Sc-doped wurtzite GaN with Sc on 50% of cation sites, (0001) film, biaxial strain ε = +3%, one Ga₂₄Sc₂₄N₄₈ quasirandom cell, no domain walls by r2SCAN+rVV10 → clamped-ion piezoelectric constant e33 -0.49 C/m², internal-strain part of the piezoelectric constant e33 4.75 C/m², clamped-ion elastic constant C33 301 GPa